Within r²SCAN, the (110) surface plane of CaCu₂GaF₈ [C2/m, #12] (outermost layer Cu, subsurface F) is found to have a local magnetic moment of the topmost Cu atoms of 0.26 μ_B.
The (110) surface of ZnMo2O4 [Fd-3m] (ending in half a plane of MoO2 over ZnMoO2, MoO2 and ZnMoO2) was studied in r2SCAN+U, where its local magnetic moment of the topmost Mo atoms equals 1.93 μ_B.
The (0001) surface plane of MnInGaF₆ [P312, #149] (outermost layer half a layer of In, subsurface 3 F) was studied in r2SCAN+U, where its local magnetic moment of the topmost Mn atoms equals 4.24 μ_B.
The (101) surface plane of Ruddlesden-Popper Ca₂MnO₄ [I4₁/acd, #142] (outermost layer O, subsurface CaO and Mn) was studied in r2SCAN+U, where its local magnetic moment of the topmost Mn atoms equals 2.40 μ_B.